Compound; Symmetry; Case; Theory; Remark; Result
grain boundary diffusion of Co along the Σ5 (210)[001] symmetric tilt grain boundary in fcc Cu; -; -; DFT (r2SCAN); this method missed its lab check; "total activation energy for diffusion along [001] 0.85 eV; total activation energy for diffusion along [1-20] 0.85 eV; activation energy difference relative to bulk diffusion, along the easiest direction -1.14 eV; effective boundary activation energy with segregation, Q_gb + E_seg, minus the bulk activation energy (lowest-Q direction) -1.14 eV"
baddeleyite-type HfO2; -; F_O–Nb_Hf complex, charge 0, spin 1, on the O site with 3 Hf at a mean 2.08 Å, about C1 symmetry, nucleus: Hf with 7 O at 2.04 to 2.26 Å, 3.33 Å from the atom with the most spin; hybrid DFT (HSE06); "hardly checked against measurements for such a metal; the isotropic part lacks core polarization"; "smallest-magnitude principal value of the ¹⁷⁷Hf hyperfine tensor 3.33 MHz; principal component of A(¹⁷⁷Hf) with the second-largest magnitude 3.55 MHz; ¹⁷⁷Hf A-tensor eigenvalue of largest magnitude 3.71 MHz"
amorphous-phase Ga2O3; -; "Ga atom (bonded to 4 O; 3.95 Å from the defect) at an O vacancy holding one H (charge +1; as H on metal; the missing O was bonded to 3 Ga; nearest metals Ga at 1.7 Å, Ga at 1.9 Å, Ga at 2.8 Å, Ga at 2.9 Å and Ga at 3.2 Å)"; HSE06 on r2SCAN geometries; "such values missed their lab check; a learned potential made the glass"; ⁷¹Ga quadrupolar coupling constant C_Q 17.8 MHz
α-quartz SiO2; #154; S_O–Zr_Si complex, charge +3, spin 1/2, about C1 symmetry, nucleus: Zr with 6 O at 1.88 to 2.63 Å, part of the defect, 3.82 Å from the atom with the most spin; PBEsol on HSE06 geometries; -; "⁹¹Zr quadrupole coupling constant C_Q -58.3 MHz; net spin within the atom's Voronoi cell 0.004 electrons"
amorphous In-Ga-O with In:Ga = 1:5; -; "Ga atom (bonded to 5 O; 2.79 Å from the defect) at interstitial H (charge -1; as a hydroxyl; nearest metals Ga at 2.3 Å, Ga at 2.8 Å, Ga at 2.8 Å, Ga at 2.8 Å and Ga at 3.2 Å)"; LAK on r2SCAN geometries; "such values missed their lab check; a learned potential made the glass; the structure isn't a minimum in HSE06; metals trap two of the electrons, and in HSE06 such forms are almost never as stable as charge +1"; ⁷¹Ga quadrupolar coupling constant C_Q -10.2 MHz
GaAl7N8; Cm; interstitial Ag, an ordered alloy; DFT (r2SCAN); -; "net atomic charge of Ag from Bader analysis, defect charge state +2 0.27 e; net atomic charge of Ag from Bader analysis, defect charge state +1 0.12 e; net atomic charge of Ag from Bader analysis, defect charge state -1 0.10 e"
bare, unpassivated (10-10) GaN; -; "Cl atom (in Cl4Si2; bonded to Si, and to Ga of the surface; one of 2 alike) of reacted Si2Cl6 (split into Cl4Si2 (on Ga and N) and 2 × Cl (on Ga)), at a coverage of 1.01/nm²"; HSE06 ΔSCF on r2SCAN+rVV10 geometries; "its lab check passed, but had no case like this; other products may be lower"; Cl 2p3/2 core-level binding energy (CLBE, from the surface's pre-adsorption vacuum level, aligned to one measured peak) 205.24 eV
CH3 on CH3-precovered Ru(0001) (precoverage 5.9 nm⁻²); -; slab cell with a surface area of 1.02 nm²; RPBE//rev-vdW-DF2; the same calculation in rev-vdW-DF2 missed its lab check on clean surfaces; "adsorption energy E_ads (negative = bound) -1.47 eV; change in adsorption energy relative to the clean surface (positive = weaker binding) 0.32 eV"
cubic GaSb; #216; recoiling Sb atom, primary knock-on atom with 4 bonds to Ga, initial velocity along [-0.08 -1 -0.75], 33° from head-on with a bonded neighbor, aimed 0.7 Å wide of the Sb atom 4.3 Å ahead, 144-atom system at 0 K; r2SCAN molecular dynamics; "not checked against measurements; from the kinematics of one head-on collision with a free atom"; "kinematic threshold energy E_th of incident H ions for any lasting lattice damage 503 eV; kinematic threshold energy E_th of incident He ions for any lasting lattice damage 133 eV; kinematic threshold energy E_th of incident B ions for any lasting lattice damage 54.7 eV; kinematic threshold energy E_th of incident F ions for any lasting lattice damage 35.1 eV; kinematic threshold energy E_th of incident Ar ions for any lasting lattice damage 22.0 eV; kinematic threshold energy E_th of incident As ions for any lasting lattice damage 17.4 eV"
reaction CoCp(CO)2* → Co(cyclo[CCHCHCHCH])(CO)2* + H* on Co/Si-terminated CoSi(100) precovered with 6.4 Cl per nm²; -; slab cell with a surface area of 1.56 nm²; harmonic transition-state theory on rev-vdW-DF2; "this method missed its lab check on clean surfaces' barriers; any barrier to entering the layer is left out; may be too fast, as any rise to the separated fragments isn't counted"; decadic logarithm of the reactive sticking coefficient at 300 °C in the absence of blocking by the layer -1.0
B-for-Zr substitution in amorphous Ru50Zr50; -; arithmetic mean over sites; PBEsol on r2SCAN geometries; "the same calculation in r2SCAN missed its lab check; a learned potential made the glass; some hops differ from the host atom's; only 1 site gave a value; sites were chosen for an easy hop of the host's atom"; ΔE_a vs Zr self-diffusion, vacancy hop (barrier difference − binding) 0.51 eV
diamond cubic Si; -; In_Si–S_Si complex, total magnetization (μB): 0 for q = +1, 1 for q = 0; DFT (r2SCAN); -; "mass-weighted lattice relaxation ΔQ between the +1 and 0 charge states 1.04 amu^½ Å; ΔR_max between charge states +1 and 0 0.07 angstrom"